Q: What does DD-PBE0 on HSE06 geometries give for the (Lu_Hf + Y_Hf) complex in monoclinic hafnium oxide [P21/c, monoclinic] (charge -1, spin 1/2, about C1 symmetry, nucleus: Hf with 7 O at 2.05 to 2.21 Å, 2.1 Å from the atom with the most spin) (remark: this charge is never the stable one; the isotropic part lacks core polarization)?
A: The ¹⁷⁷Hf Fermi contact hyperfine interaction is -20.8 MHz and the ¹⁷⁷Hf dipolar HFC A_dip (A∥ = A_iso + 2A_dip) is -0.78 MHz.

Task: estimate the DD-PBE0 on HSE06 geometries result for the (Hf_Al + N_i) complex in wurtzite aluminum nitride (charge +1, spin 1/2, about C1 symmetry, nucleus: Hf with 6 N at 2.02 to 2.68 Å, part of the defect, 2.05 Å from the atom with the most spin) (remark: the isotropic part lacks core polarization).
Answer: ¹⁷⁷Hf Fermi contact hyperfine interaction -16.0 MHz and ¹⁷⁷Hf dipolar HFC A_dip (A∥ = A_iso + 2A_dip) 1.61 MHz

Task: estimate the DFT-HSE06 result for the (Sc_Hf + Si_Hf) complex in HZO (HfZrO4) [Pc, monoclinic] (polar orthorhombic phase, Hf and Zr in alternate (001) planes, charge 0, spin 1/2, about C1 symmetry, nucleus: Hf with 7 O at 2.10 to 2.23 Å, 3.63 Å from the atom with the most spin) (remark: a lower, rearranged state exists; the isotropic part lacks core polarization).
Answer: ¹⁷⁷Hf Fermi contact hyperfine interaction -7.42 MHz and ¹⁷⁷Hf dipolar HFC A_dip (A∥ = A_iso + 2A_dip) 0.25 MHz

Task: estimate the r²SCAN on HSE06 geometries result for the (Ge_Zr + Hf_Zr) complex in monoclinic zirconia (charge +1, spin 1/2, about C1 symmetry, nucleus: Hf with 7 O at 2.02 to 2.26 Å, part of the defect, 2.13 Å from the atom with the most spin) (remark: the isotropic part lacks core polarization).
Answer: ¹⁷⁷Hf Fermi contact hyperfine interaction -19.8 MHz and ¹⁷⁷Hf dipolar HFC A_dip (A∥ = A_iso + 2A_dip) -0.68 MHz